DFT results

Task: estimate the r2SCAN, harmonic result for Ba4Be4Si19 (space group I-43m, cubic) (element: Ba).
Answer: square root of the one-axis MSD of barium atoms at 298 K calculated with the r²SCAN functional 0.093 Å